Q: What does HSE give for AlGa5P4As2 in #8?
A: The calculated direct gap Eg,dir is 2.154 eV.

Q: What does r²SCAN+SOC give for a bromine-for-tellurium substitution (site 1 of 2) in Zn4S2SeTe in #156 (substitution level 1/8)?
A: The ΔE_sub is 0.59 eV.

Q: What does HSE give for a neutral C interstitial in ZrRh2Cu in P4/mmm (32-atom cell, from the pure elements) (remark: doubtful: it includes the strain energy of another functional's geometry)?
A: The ΔEf is -0.82 eV.

Q: What does r²SCAN give for the neutral copper interstitial in Al2Ga5InN8 in #156 (calculated in a cell of 48 atoms)?
A: The max. displacement of host atoms is 0.202 Å.

Task: estimate the HISS result for a 2D slab of CdV2Cl6 in #12 (2-layer stack) (remark: not the ground state).
Answer: largest single-site spin moment (m_max) 2.668 μ_B

Q: What does r²SCAN give for an aluminum-for-gallium substitution (site 3 of 3) in Ga3La in #12 (substitution level 1/24)?
A: The density of states within about 0.4 eV of the Fermi energy is 0.255 states/eV per atom.

Q: What does r²SCAN give for a neutral molybdenum antisite on the cobalt site (next to 6 Co, 1 Mo, 2 Ni and 3 Ti) in Ni3Co6MoTi2 in #160 (36-atom cell, chemical potentials of the pure elements) (remark: doubtful: it includes the strain energy of another functional's geometry)?
A: The ΔEf is 1.58 eV.

Q: What does GGA-PBEsol give for CuPd2 (101) in #139 (slab thickness = 13.2 Å)?
A: The density of states within about 0.2 eV of the Fermi energy is 1.298 states/eV per atom.

Task: estimate the PBEsol+SOC result for EuMg2Sb2 in P-3m1.
Answer: density of states within about 0.4 eV of the Fermi energy 1.124 states/eV per atom, largest single-site spin moment (m_max) 6.570 μ_B and largest absolute orbital contribution to an atom's magnetic moment 0.250 μ_B

Task: estimate the HSE result for the (101) surface of Nb3B2 in P4/mbm (5.8 Å film).
Answer: E_vac − EF 3.64 eV
In the lab, Nb3B2 (P4/mbm) shows a work function of 3.3 eV (thermionic emission).

Q: What does HISS give for the (010) surface of BaAu2SnS4 in I222 (11.5 Å film)?
A: The calculated bandgap energy is 2.81 eV.

Q: What does r²SCAN give for the (110) surface of Y5Cu4Al in P4/mmm (7.3 Å film)?
A: The average distance from each atom to its closest neighbor is 2.918 Å, the film thickness t from the outermost nuclear positions is 5.034 Å and the shortest interatomic distance is 2.772 Å.

Q: What does r²SCAN give for ordered PtSe0.75S0.25 in #221?
A: The formation enthalpy is -0.05 eV atom⁻¹.

Q: What does r²SCAN+SOC give for the (010) surface of Sr2Pt2In in C2/c (5.9 Å film)?
A: The E_vac − EF is 2.93 eV.

Q: What does MACE-MPA-0 (machine-learned potential) give for Ag2Li3O4 in #12?
A: The Hill-averaged shear modulus GH is 34.55 GPa, the Hill-averaged Young's modulus is 87.81 GPa, the ω_max(Γ) of the simulation cell is 575.9 1/cm, the νH is 0.271, the aggregate compressional wave velocity VP is 4.764 km s⁻¹ and the polycrystalline shear wave velocity is 2.671 km s⁻¹.

Q: What does GGA-PBEsol give for Ga2ZnPdLa in #119?
A: The calculated bandgap energy is 0.00 eV.

Task: estimate the GGA-PBEsol result for the (11-20) surface of PdNi3In6 in P3m1 (6.6 Å film) (remark: doubtful).
Answer: density of states within about 0.2 eV of the Fermi energy 0.493 states/eV per atom

Q: What does HSE12s give for Cu2Ir3 in #166?
A: The calculated bandgap energy is 0.00 eV.

Task: estimate the GGA-PBEsol result for ZnCuO2 in #156.
Answer: formation enthalpy -0.94 eV atom⁻¹

Q: What does HSE give for IrWHf2O8 in #35 (remark: doubtful: it includes the strain energy of another functional's geometry)?
A: The formation enthalpy is -2.44 eV atom⁻¹.

Q: What does GGA-PBEsol give for SnRhTe (100) in #14 (slab thickness = 11.8 Å)?
A: The E_vac − EF is 4.85 eV.

Q: What does r²SCAN+rVV10 give for the (100) surface of V10Co in C2/m (10.4 Å film)?
A: The surface energy is 3.35 J m-2.

Q: What does r²SCAN give for Ca3IrSn3 in P-1?
A: The density of states within about 0.4 eV of the Fermi energy is 0.406 states/eV per atom.

Task: estimate the HSE result for the neutral aluminum self-interstitial in Al2Zr3HfC2 in #156 (32-atom cell, chemical potentials of the pure elements) (remark: doubtful: it includes the strain energy of another functional's geometry).
Answer: ΔEf -0.76 eV

Q: What does GGA-PBEsol give for a (0001) slab of IrRu2O6 (~8 Å thick ({111} of the parent cubic lattice))?
A: The length of lattice vector a is 3.426 Å, the average distance from each atom to its closest neighbor is 2.075 Å and the thickness excluding van der Waals radii is 6.866 Å.

Q: What does AM05 give for a boron-for-nitrogen substitution (site 4 of 8) in CrMo5Ti2N8 in #156 (12.5% B doping)?
A: The density of states within about 0.4 eV of the Fermi energy is 0.455 states/eV per atom, the M_tot per cell is 0.001 μ_B and the largest single-site spin moment (m_max) is 0.001 μ_B.

Q: What does HSE give for AlAg (100) in #129 (slab thickness = 8.6 Å)?
A: The calculated bandgap energy is 0.00 eV.

Q: What does r²SCAN give for Cu3Ni (001) in #59 (slab thickness = 8.6 Å)?
A: The calculated bandgap energy is 0.00 eV.
Experiment gives bulk Cu0.75Ni0.25 (alloy, Fm-3m) a band gap of 0 eV (metallic, no gap).

Task: estimate the PET-OMat-S+D3(BJ) (machine-learned potential) result for a neutral missing yttrium atom in LuYLa2O6 in #14 (40-atom cell, chemical potentials of the pure elements).
Answer: ΔEf 13.36 eV

Task: estimate the HSE result for ZrHf4C2N3 (110) in #12 (slab thickness = 9.1 Å).
Answer: E_vac − EF 3.86 eV

Task: estimate the TASK result for Ti substituting for Ga in rhombohedral LaGaO3 in R-3c (12.5% Ti).
Answer: M_tot per cell 1 μ_B and largest single-site spin moment (m_max) 0.848 μ_B

Task: estimate the MS-B86bl result for a neutral selenium antisite on the mercury site (site 1 of 2) in ZnHgCdSe3 in #156 (36-atom cell, chemical potentials of the pure elements) (remark: doubtful: it includes the strain energy of another functional's geometry).
Answer: ΔEf 1.57 eV